DFT results

Crystal	Symmetry	System	Functional	Remark	Result
the gas-phase dissociative ionization e⁻ + MoBr4 → MoBr3 + Br⁺ + 2 e⁻	-	-	ωB97M-V//ωB97X-D3(BJ)	not checked against measurements	minimum energy thermochemically required for the reaction at 0 K 14.36 eV
TiN	Fm-3m, #225	(9 -1 1) surface plane, unreconstructed stepped surface with (100) terraces, edge termination ranked second in stability by PBEsol at midpoint chemical potentials, minimum coordination number 3 (on Ti), N-deficient by 0.5 atoms per period vs. bulk and terraces	LDA on rescaled PBEsol geometries	not checked against measurements	work function 3.42 eV
BuNH2 adsorbed on bare α-MoO3(010)	-	molecular adsorption, coverage 0.77 nm⁻²	r²SCAN+rVV10	-	surface deformation energy 1.54 eV; E(adsorbate in adsorbed geometry) − E(relaxed free adsorbate) 0.06 eV; interaction energy (E_int) of the distorted fragments, adsorbate and surface -2.25 eV; dispersion component of the adsorption energy from the nonlocal correlation functional -0.34 eV
aqueous [Hf(HPO4)(H2O)6]²⁺	-	dodecahedral, singlet, ligand bound by 2 phosphoryl O, protonated at phosphoryl O; ligand, in any protonation state: phosphate	B3LYP-D4/C-PCM with no outer waters	-	shortest bond length from Hf to the ligand's phosphoryl O 2.117 Å; longest bond length from Hf to the ligand's phosphoryl O 2.149 Å; shortest Hf–Ow bond distance 2.236 Å; longest Hf–water bond distance 2.283 Å
Ge-substituted Pca2₁ Hf0.5Zr0.5O2, 3.12% of cation sites	-	zero stress, one Zr16Hf15GeO64 special quasirandom structure (SQS)	r²SCAN+rVV10	not checked against measurements	bulk modulus (Voigt–Reuss–Hill average) 211 GPa; arithmetic mean of the Voigt and Reuss shear moduli 109 GPa
diffusion of the interstitial O along the Σ3 (111)[1-10] symmetric tilt grain boundary in CsCl-type RhAl	-	-	PBEsol	not checked against measurements	energy barrier to migration along [1-10] 0.26 eV; energy barrier to migration along [11-2] 0.26 eV; migration barrier along the easiest direction, referenced to bulk 0.01 eV; migration barrier in the easiest direction minus the bulk's, plus the segregation energy -1.19 eV
amorphous indium-gallium oxide (1:1 In:Ga)	-	Ga atom (bonded to 5 O at 1.83 to 2.22 Å), quenched sample no. 2, free of defects	LAK on r²SCAN geometries	such values missed their lab check; a learned potential made the glass	C_Q (e²qQ/h) of ⁷¹Ga 15.5 MHz
a-SiO2 with OH coverage of 4.1 nm⁻²	-	Zr atom (in Cl2Zr; bonded to 2 Cl, and to 2 O of the surface) of the adsorbed product of the step O-H* + O-ZrCl3* → (O)2ZrCl2* + HCl (earlier: ZrCl4 binds at O-H and loses Cl as HCl), surface coverage 0.69 nm⁻²	HSE06 ΔSCF on r²SCAN+rVV10 geometries	not checked against measurements; one small patch, and a learned potential made the glass; the surface is metastable, as it has a lower form; the product may have lower forms; less sure for a transition metal in a compound	ΔEB(Zr 3d5/2) relative to Zr bound to 4 Cl in ZrCl4(g) -0.73 eV
ZnInGaO4	R3m, #160	Mg_{Ga}, orientationally averaged, ordered configuration, 1×10²⁰ cm⁻³ defects in the -1 charge state, without scattering by free carriers	HSE06 (partly with r²SCAN force constants) + T-matrix and Boltzmann transport	the same calculation in r2SCAN missed its lab check on dopants that give free carriers; the defect's scattering is probably a little low; the real, disordered material conducts heat much less well	lattice thermal conductivity κL at 200 K 41.9 W/mK; lattice thermal conductivity κL at 400 K 17.2 W/mK; lattice thermal conductivity κL at 600 K 10.8 W/mK
m-HfO2	-	B_{O}, Wyckoff 4e, neighbour shell 3 × Hf + 1 × O, d_avg = 2.19 Å	r2SCAN	-	closest boron–oxygen distance, charge state +5 1.45 Å; off-centre displacement of the B atom at charge +5 2.24 Å; closest boron–oxygen distance, charge state 0 1.48 Å; off-centre displacement of the B atom at charge 0 1.17 Å; closest boron–oxygen distance, charge state -1 1.57 Å; off-centre displacement of the B atom at charge -1 1.15 Å
adsorbate-free Si(001)-(2×1)	-	reaction GeH3Cl(g) → GeH3* + Cl* (dissociative adsorption; the two halves go to facing atoms of two dimer rows) at whichever two nearby dimer atoms give the lowest path (bare Si and bare Si), 2.36 nm² surface cell	HSE06-D3(BJ)//r²SCAN+rVV10	not checked against measurements; a state with two lone dangling bonds may have a lower, spin-polarized form	overall reaction energy, from the separated reactants to the product -2.50 eV
reaction Ir(EtCp)(CO)* → Ir(CO)* + (EtCp)* on Ir(111)	-	-	harmonic transition-state theory on rev-vdW-DF2	this method missed its lab check on barriers	log10(k1/s⁻¹), forward step, T = 200 °C 5.5; log10(k1/s⁻¹), forward step, T = 300 °C 6.6; log10(k1/s⁻¹), forward step, T = 400 °C 7.4; log10 kb (s⁻¹ per site, unit coverages) at 300 °C 9.3